Computed values

Experiment gives unstrained SnTe (phase not stated) a band gap of 0.3 eV (4.2 K, direct, band order inverted at L). We ran HSE06 hybrid DFT on SnTe (Pnma) (+0.5% uniaxial strain along [010]) and found that its computed band gap is 0.51 eV. When Ge4 Ti3 Zr2 (P21/c) (+2.4% biaxial strain in the (001) plane) is calculated with OFR2, the density of states within about 0.4 eV of the Fermi level is 0.627 states/eV per atom. When Au1 Cu1 Fe2 O4 (P-6m2) (-1.2% biaxial strain in the (0001) plane) is calculated with DFT (PBEsol) (remark: doubtful: it relaxed to a cell whose proportions differ from the given one's by over 8%), the net magnetic moment is 0.26 μB/atom. We ran HSE06 hybrid DFT on Co1 Cu3 Pt4 (I4/mmm) and found that its density of states within about 0.4 eV of the Fermi level is 0.371 states/eV per atom and its largest spin moment on one atom is 2.540 μB. We ran MS2 on CuAgAl2S3Te (Cm) (remark: doubtful) and found that its hole mass (harmonic mean over directions) is 0.649 m_e. We ran PET-OMat-S (machine-learned potential) on Hf3Zr3PtLi (R3) and found that its elastic constant C44 is 28.92 GPa, its Poisson's ratio (Hill average) is 0.433, its longitudinal speed of sound in a polycrystal is 3.324 km/s, its transverse speed of sound in a polycrystal is 1.139 km/s and its elastic Debye temperature is 140.9 K. We ran PBEsol+DMFT on Cr1 F6 Mn1 (R-3) and found that its largest lasting moment of a d shell in the paramagnet is 3.900 μB and its largest instantaneous moment of a d shell is 3.942 μB. We ran r2SCAN meta-GGA on Hf1 In5 Pt1 (P4/mmm) and found that its density is 10.17 g/cm³, its mean distance to the nearest neighbour is 2.871 Å, its lattice constant a is 4.631 Å, its lattice constant c is 7.216 Å and its mean distance from the Pt site to its 8 nearest neighbours is 2.776 Å. We ran DFT (PBEsol) on Ag1 Cl6 Li1 Pb2 (R3) and found that its mean electron effective mass is 1.37 m_e. When Mn3 Sn1 (Pm-3n) is calculated with mTASK (remark: not the ground state), the net magnetic moment is 3.10 μB/atom. We ran MACE-MPA-0+D3(BJ) (machine-learned potential) on Bi1 Cu2 Te4 Y1 (P2/m) and found that its shear modulus (Hill average) is 18.97 GPa, its Young's modulus (Hill average) is 49.78 GPa, its Poisson's ratio (Hill average) is 0.312, its longitudinal speed of sound in a polycrystal is 3.121 km/s, its transverse speed of sound in a polycrystal is 1.631 km/s and its elastic Debye temperature is 180.6 K. When ordered Ge0.9Sn0.1 (I-4) (-0.8% biaxial strain in the (001) plane) is calculated with optPBE-vdW, the density of states within about 0.2 eV of the Fermi level is 0.027 states/eV per atom, the energy relative to the unstrained cell is 1.166 meV/atom and the mean in-plane stress, positive in tension is -0.828 GPa. We ran HSE06 hybrid DFT on ordered La2Ni3AuSi0.5Ge3.5 (I-42m) (+1% biaxial strain in the (001) plane) and found that its density of states within about 0.4 eV of the Fermi level is 0.378 states/eV per atom, its energy relative to the unstrained cell is 1.903 meV/atom and its mean in-plane stress, positive in tension is 1.621 GPa. We ran HSE06 hybrid DFT on Au1 Fe1 Pd3 (Cmcm) (on the lattice of FePd3Cu) and found that its computed band gap is 0.00 eV. When Al4 Ni5 W1 (P4/mmm) is calculated with HSE06 hybrid DFT, the volume is 11.9 Å³/atom. When S6 Ti1 Zr2 (P-31c) is calculated with HSE06 hybrid DFT (remark: doubtful: it includes the strain energy of another functional's geometry), the energy relative to the P-31m order with 67% unlike pairs is -0.255 meV/atom.